First-principles data

Crystal; Case; Method; Remark; Initial-state Bader charge of Mo (no core hole) [e]; Atoms-in-molecules (AIM) charge on Mo with the core vacancy present and its charge counted [e]
p(2×1)-O/Mo(110) (0.5 ML, threefold hollow); "surface Mo atom (bonded to 2 O and 10 Mo, and to Cl of the adsorbate; 1.1 Å below the adsorbate-free surface's top heavy atom) beside reacted SiH2Cl2 (split into ClH2Si (on O) and Cl (on Mo)), adsorbed at a surface density of 0.89 × 10¹⁴ per cm²"; r²SCAN on r²SCAN+rVV10 geometries; other products may be lower; 0.61; 0.18